Computed values

* β-Si₃N₄(0001) with 6.0 NH₂/nm² and 6.0 NH/nm², band of the N-H stretch of hydrogen-bonded NH2 bonded to Hf and Si (the lower in wavenumber of 2 such; one mode per cell) at the reacting site after the step N-HfCl3* + NH3 → N-HfCl2(NH2)* + HCl (earlier: HfCl4 binds at N-H and loses Cl as HCl), cell area 1.5 nm²: rev-vdW-DF2 (remark: the product may have lower forms) mean length of the stretching bonds 1.045 Å
* hydroxylated α-cristobalite SiO₂(101) (single silanols, 4.9 OH/nm²), band of the Hf-N stretch of N bonded to two C, Hf and Zn (mixed with the skeletal bend at N bonded to two C, Hf and Zn; skeletal bend at Zn bonded to N and three O; one mode per cell) at the reacting site after the step Zn-O-H* + Hf(NMe2)4 → Zn-O-Hf(NMe2)3* + HNMe2 (earlier: ZnMe2 binds at O-H and loses Me as CH4, then H2O replaces the grafted group's Me with OH, releasing CH4), cell area 1.6 nm²: GGA-PBEsol (remark: the product may have lower forms) mean length of the stretching bonds 2.169 Å
* H-terminated Si(110) (apart from the reaction site), band of the Si-H stretch of SiH bonded to three Si (4 modes per cell) at the reacting site after the step SiCl4(g) → SiCl3* + Cl* (at two bonded surface atoms (bare Si and bare Si)), cell area 1.3 nm²: r²SCAN+rVV10 (remark: the product may have lower forms) mean length of the stretching bonds 1.487 Å, Cartesian force constant between the bond's two atoms (along the bond) 16.4 eV/Å²
* clean (0001) surface of ruthenium, band of the symmetric C-H stretch of CH3 bonded to C (2 modes per cell) at the reacting site after the step SiH3(NiPr2) → SiH3* + NiPr2*, cell area 1.0 nm²: GGA-PBEsol (remark: the product may have lower forms) mean length of the stretching bonds 1.102 Å
* amorphous InGaZnO4 with 6.9 OH per nm², band of the O-H stretch of hydrogen-bonded OH bonded to Al, Ga and In (one mode per cell) at the reacting site after the step O-H* + O-AlMe2* → (O)2AlMe* + CH4 (earlier: AlMe3 monomer binds at O-H and loses Me as CH4), 1.2 nm² cell: rev-vdW-DF2 (remark: one small patch, and a learned potential made the glass; the product may have lower forms) mean length of the stretching bonds 1.010 Å